Formula  Symmetry  System  Theory  Remark  Result  expt.
TiTaAlC  P6$_3$mc  -  PBE  -  D(E) averaged from about 0.4 eV below to about 0.4 eV above E$_F$ 0.346 states/eV per atom  -
ScInGa$_2$O$_6$  R3  -  PBE  -  conduction-band effective mass 0.30 m_e  -
AgTe$_3$  Im-3m  +1.5% strain along the [111] axis, no transverse cell relaxation  LDA  -  E$_{strained}$ − E$_{unstrained}$ 1.599 meV/atom; uniaxial stress σ (positive in tension) 1.268 GPa  -
Nb$_3$AsP$_2$  Cc  -  HSE06  doubtful: it includes the strain energy of another functional's geometry  E − E(C2 ordering) 1.464 meV/atom  -
β-Si$_3$N$_4$  P6$_3$/m  +1.5% [1-100]/[11-20] shear strain  PBE  -  harmonic mean of the directional hole effective masses 1.035 m_e; E$_{strained}$ − E$_{unstrained}$ 0.810 meV/atom; tangential stress 1.660 GPa  -
CoB  Pnma  ε_[100] = -3.6%, uniaxial  PBEsol  -  largest B–ligand distance in the first coordination shell 2.107 angstrom; average strain perpendicular to the loading direction 1.147 %  -
KCrO$_2$  C2/m  -  HSE06  -  net magnetic moment μ 0.0 μ_B/atom  -
ordered Si$_{0.375}$Ge$_{0.625}$  P-43m  -  PET-OMat-S (machine-learned potential)  -  frequency of the lowest Γ-point optical mode (negative values denote imaginary frequencies) 89.06 cm⁻¹  -
NaLiTa$_2$O$_6$  R3  -  HSE06@PBE  -  calculated E$_g$^dir 5.198 eV  -
HfGeO4  Pnc2  -  PBE  -  formation energy from the elements -2.5 eV per atom  -
Na$_2$CuClBr$_2$  P3m1  -  PBE+D3(BJ)  -  formation energy from the elements -1.3 eV per atom  -
PbTiO$_3$  R3m  -  GW (G₀W₀@PBE)  -  calculated E$_g$^dir 3.965 eV  -
Ca$_3$Zn$_2$O$_5$  R-3m  -  PBEsol  -  formation energy from the elements -2.3 eV per atom  -
BiSbTe2  P3m1  -  PBE+D3(BJ)  -  mean atomic volume 33 Å³/atom  -
TiO2-II  Pbcn  -0.8% uniaxial strain along [001]  PBEsol  -  frequency of the lowest Γ-point optical mode (negative values denote imaginary frequencies) 148.8 cm⁻¹; average electronic part of the relative permittivity 7.479; n$_{avg}$ (long-wavelength limit, mean over directions) 2.735  unstrained TiO2 (phase not stated): refractive index = 2.7 (in the visible); unstrained TiO2 (rutile, P42/mnm): electronic permittivity = 7.33 (low temperature)
InSbSeTe$_2$  -  free-standing 2D crystal  MACE-MPA-0 (machine-learned potential)  without LO-TO splitting  top zone-centre optical mode 193 cm⁻¹  -